DFT results

At the PBE+D3(BJ) level, CdZnO2 (space group Pmc21) (+0.75% biaxial strain in the (010) plane) shows a strain energy per atom of 0.485 meV atom⁻¹ and an average of the two in-plane principal stresses (tension taken as positive) of 0.814 GPa. At the r2SCAN level, Cr2HfBaO7 (space group Imma) shows a formation energy from the elements of -2.65 eV atom⁻¹. According to MACE-MPA-0 (machine-learned potential), PbHfSrBaO6 (space group P42/mmc) has a lowest q = 0 optical phonon frequency ν_opt (minus sign if imaginary) of -158.8 1/cm. According to PBEsol, ordered Ga0.5Al0.5N (space group Cm) (-2% (100) biaxial strain) has a strain energy per atom of 10.54 meV atom⁻¹ and an average of the two in-plane principal stresses (tension taken as positive) of -7.752 GPa.